r²SCAN run on Ba₂ZnNAs (P2₁/m, No. 11), Cu dopant on a Zn site, 1 in every 8 substituted finished: lattice constant a = 7.168 Å, lattice constant b = 4.157 Å, lattice constant c = 9.231 Å, mean distance from the doped site to its nearest neighbour = 1.880 Å, change in volume per atom = -0.286 %
r²SCAN run on ordered In₀.₂Al₀.₈P (Cm, No. 8), Si dopant on an In site, 1 in every 5 substituted finished: substitution energy = 1.4 eV
r²SCAN run on Mg3AuZn2 (P4/mmm), Al substituting for Zn, 1 in 8 finished: lattice constant a = 3.294 Å, lattice constant c = 9.685 Å, mean distance from the doped site to its 14 nearest neighbours = 3.048 Å, change in volume per atom = 1.114 %
rMS-RPBEl run on YZrP₂ (R-3m, No. 166), (10-10) face, d_slab = 6.6 Å (remark: doubtful: it includes the strain energy of another functional's geometry) finished: surface energy = 1.8 J/m²
HSE06+D3(BJ) run on InGa5Se2S4 (Cm), Te substituting for Se (site 2 of 2), 1 in 6 finished: substitution energy = 0.7 eV
r²SCAN run on MoCoGe, (001) film, about 14 Å thick (on the ordered crystal's own axes), with Hf for the outermost Mo finished: spin polarisation near the Fermi level = 6.50 %, largest spin moment on one atom = 1.262 μB
AM05 run on AlB2-type yttrium diboride finished: density of states within about 0.4 eV of the Fermi level = 0.357 states/eV per atom
r2SCAN+rVV10 run on LaNi₂O₄ (I4₁/a, No. 88), neutral La vacancy, 28-site supercell, all Δμ = 0 relative to the elemental phases (remark: doubtful: it includes the strain energy of another functional's geometry) finished: defect formation energy = 10.8 eV
SG4 run on Ba₂GaSe (Cmcm, No. 63), (100) face, d_slab = 9.4 Å finished: density of states within about 0.2 eV of the Fermi level = 0.700 states/eV per atom
rev-vdW-DF2 run on A15 V₃Au, Co dopant on an Au site, 1 in every 8 substituted (remark: doubtful: it includes the strain energy of another functional's geometry) finished: substitution energy = -0.5 eV
HSE06 run on Ir₈Rh (I4/mmm, No. 139), (100) face, d_slab = 12.2 Å finished: density of states within about 0.2 eV of the Fermi level = 0.851 states/eV per atom
TASK run on Zn₂HfO₄ (Pbam, No. 55), (010) face, d_slab = 4.8 Å finished: ionization potential = 5.8 eV